Computed values

Mo$_{3}$CrRh$_{4}$ (space group I4/mmm) by r²SCAN -> net moment 0.00 μB/atom
Ba$_{3}$Sr$_{2}$Ca$_{8}$ (space group C2/m) by r²SCAN -> net moment 0.00 μB/atom